Calculated properties

crystal	system	method	result
Mn–Sr pair (neutral atoms, isolated)	lowest-energy spin-unrestricted solution found	scalar-relativistic r2SCAN	net number of unpaired spins (1.2 Å apart) 1; net number of unpaired spins (1.3 Å apart) 1; net number of unpaired spins (1.4 Å apart) 1; net number of unpaired spins (1.5 Å apart) 1; net number of unpaired spins (1.6 Å apart) 3
Ne–Br pair (neutral atoms, isolated)	lowest-energy spin-unrestricted solution found	scalar-relativistic r2SCAN	net number of unpaired spins (1 Å apart) 1; net number of unpaired spins (1.1 Å apart) 1; net number of unpaired spins (1.2 Å apart) 1; net number of unpaired spins (1.3 Å apart) 1; net number of unpaired spins (1.4 Å apart) 1; net number of unpaired spins (1.5 Å apart) 1